Simulation summary

AlCuTe2 (space group R-3m) by GGA-PBE → average DOS within approximately ±0.2 eV of the Fermi level 0.472 states/eV per atom, mean Fermi velocity ⟨v_F⟩ 5.626 10⁵ m/s
OTi (space group Pm-3m) by GGA-PBE (remark: doubtful: it includes the strain energy of another functional's geometry) → relative energy E_rel (reference: C2/m structure) 84.64 meV per atom
Co3MgO4 (space group Cm) by rigid-ion Morse (force field) → Voigt–Reuss–Hill shear modulus 32.59 GPa, Hill-averaged Young's modulus 89.48 GPa, ν_VRH 0.373, polycrystalline P-wave velocity 5.919 km s⁻¹, polycrystalline transverse sound velocity 2.666 km s⁻¹, elastic Debye temperature θ_D 391.0 K
Pb4Se3SnTe2 (space group Cm) by GGA-PBE → length of lattice vector a 7.745 Å, unit-cell edge length b 4.472 Å, lattice constant c 18.48 Å, density 7.545 g/cm^3, average nearest-neighbor distance 3.117 Å, ∠(a, c) of the conventional cell 97.99 deg
Be2S3SeZn2 (space group P3m1) by HSE06@PBE → calculated bandgap energy 3.13 eV
AlBN2 (space group Pmc2_1) by GGA-PBE (remark: doubtful) → direction-averaged hole mass m_h (harmonic mean) 0.907 m0
AuMn (space group Pm-3m), on the lattice of NiMn by GGA-PBEsol → average DOS within approximately ±0.2 eV of the Fermi level 0.979 states/eV per atom, mean Fermi velocity ⟨v_F⟩ 3.742 10⁵ m/s, spin polarisation near the Fermi level -56.41 %, elastic tensor component C11 415.4 GPa, elastic tensor component C12 465.7 GPa, elastic tensor component C44 214.8 GPa
F6KMn2Rb (space group Fm-3m) by GGA-PBE → highest spin magnetic moment among all atomic sites 4.404 μB